DFT results

Calculations on copper-site platinum (Pt_{Cu}) in Cu2GeTe3 [No. 8] (on 1 of 10 sublattice sites) with DFT (PBEsol) yield a substitution energy of 0.26 eV.

With HSE03, we obtain for a (001) slab of Sc2Ge [No. 129] (7.4 Å thin film) a calculated band gap of 0.00 eV.

Calculations on a two-dimensional crystal of GeSb2Te4 with r2SCAN meta-GGA (remark: doubtful) yield an ionization potential of 5.24 eV.

With OFR2, we obtain for Al2TiSrBa2O9 [No. 164] (remark: doubtful: it includes the strain energy of another functional's geometry) an energy of mixing from Sr3TiAl2O9 and Ba3TiAl2O9 in the P-3m1 structure of 5.377 meV/atom.

Calculations on HgCu2GeS3Te [No. 8] with HSE06 hybrid DFT yield a shortest distance between two atoms of 2.253 Å.

Calculations on a (11-20) slab of Cu2NiCo [No. 166] (7.4 Å thin film) with HISS (remark: doubtful: it includes the strain energy of another functional's geometry) yield a surface energy of 1.35 J/m².

With optB88-vdW, we obtain for a (11-20) slab of AlCu4Ag2 [No. 160] (6.8 Å thin film) a work function of 4.25 eV.

With DFT (PBEsol), we obtain for silicon-site antimony (Sb_{Si}) in Zn2BaSi2O7 [No. 63] (on 1 of 4 sublattice sites) a net spin moment of the cell of 1 μB and a largest spin moment on one atom of 0.208 μB.

Calculations on a (11-20) slab of LuNaSe2 [No. 166] (8.0 Å thin film) with HSE06 hybrid DFT yield a mean distance to the nearest neighbour of 2.748 Å, a distance between the film's outermost nuclei of 6.369 Å and a shortest distance between two atoms of 2.661 Å.

Calculations on a (100) slab of AlGaCa6 [No. 139] (13.1 Å thin film) with MACE-MPA-0 (machine-learned potential) yield a surface energy of 0.52 J/m².

With DFT (PBEsol), we obtain for RbCsC2O2 [No. 63] a mean electron mass of 0.58 electron masses.

Calculations on a (11-20)-oriented film of Cu2MgSe2 (≈8-Å-thick layer with the outermost Se substituted by S, indices in the ordered crystal's lattice basis) with HSE06 hybrid DFT yield a calculated smallest direct gap of 1.964 eV.

With r2SCAN+rVV10, we obtain for Al3CuY2 [No. 156] a density of states within about 0.4 eV of the Fermi level of 0.436 states/eV per atom.

Calculations on the neutral platinum vacancy (V_{Pt}) in Al2Cu2PtIrTi2 [No. 115] (supercell size: 32 atoms) with HSE06 hybrid DFT yield a density of states within about 0.4 eV of the Fermi level of 0.428 states/eV per atom.

With r2SCAN meta-GGA, we obtain for palladium-site nickel (Ni_{Pd}) in Pd3Ba4 [No. 220] (on 1 of 12 sublattice sites) a density of states within about 0.4 eV of the Fermi level of 0.571 states/eV per atom.

With DFT (PBEsol), we obtain for the neutral niobium vacancy (V_{Nb}) in Nb2ScSi2 [No. 127] (supercell size: 30 atoms) a density of states within about 0.4 eV of the Fermi level of 0.597 states/eV per atom.

With DFT (PBEsol), we obtain for the (11-20) surface of Ni2In3 [P-3m1] (6.5 Å film) a surface energy of 1.13 J/m².

Calculations on the (10-10) surface of CoAl5 [P-3m1] (9.7 Å film) with HSE06 hybrid DFT yield a calculated band gap of 0.00 eV.

Calculations on CoRaTeO6 [No. 149] with HSE06 hybrid DFT yield a largest spin moment on one atom of 1.057 μB.

Calculations on neutral fluorine in an interstitial position (F_{i}) in Ba2KO6I [No. 148] (30-atom supercell, elemental reference states) with r2SCAN+rVV10 (remark: doubtful: it includes the strain energy of another functional's geometry) yield a defect formation energy of -0.66 eV.

With DFT-LDA, we obtain for a neutral Ag vacancy (site 1 of 2) in Ag2SnTe3 [Cc] (36-atom cell, from the pure elements) (remark: doubtful: it includes the strain energy of another functional's geometry) a defect formation energy of 0.64 eV.

With r2SCAN+SOC, we obtain for a (10-11) slab of Cd2Th [No. 191] (10.6 Å thin film) a surface energy of 0.97 J/m².

Calculations on a (10-10) slab of Pt2Si3 [No. 194] (13.5 Å thin film) with SG4 yield a work function of 4.86 eV.

Calculations on In2CuAgNi2 [No. 156] with MACE-MPA-0 (machine-learned potential) yield an energy of formation of 0.02 eV per atom.

With HISS+SOC, we obtain for a (100) slab of InLuO3 [No. 62] (11.4 Å thin film) a calculated band gap of 4.01 eV.

Calculations on Pb4Mg3Se7 [No. 12] with DFT (PBEsol) yield an energy of formation of -0.79 eV per atom.

Calculations on the (100) surface of HfPd4In3 [I4/mmm] (11.6 Å film) with DFT (PBEsol) yield a surface energy of 1.19 J/m².

With HISS, we obtain for a (001) slab of Ga2GeO5 [No. 63] (14.4 Å thin film) a calculated smallest direct gap of 5.324 eV.

Calculations on a neutral Ti vacancy in Mg2TiGa [P4/mmm] (32-atom cell, from the pure elements) with r2SCAN meta-GGA yield a defect formation energy of 1.20 eV.

Calculations on a (10-10) slab of Zr6GeBi2 [No. 189] (6.6 Å thin film) with DFT-LDA (remark: doubtful: it includes the strain energy of another functional's geometry) yield a surface energy of 1.48 J/m².

Calculations on the neutral palladium vacancy (V_{Pd}) in Pd3Ca2Si [No. 166] (24-atom supercell, elemental reference states) with r2SCAN meta-GGA yield a defect formation energy of 1.99 eV.

With MACE-MPA-0 (machine-learned potential), we obtain for a (100) slab of Au3Zr [No. 59] (9.6 Å thin film) a surface energy of 1.11 J/m².